formula & symmetry & case & method & remark & step dipole moment per period (positive if it lowers the work function) [D] \\
\hline
Rh & Fm-3m, no. 225 & surface step with line direction [1-10] on the (110) plane, non-reconstructed (7 7 -1) vicinal slab, 1 ML step height, 13.2 Å terrace width & r2SCAN+rVV10 on rescaled PBEsol geometries & run without spin, though a magnetic state lies lower; rough, as it depends on the slab's thickness; such dipoles came out smaller than the few measured ones & -0.070 \\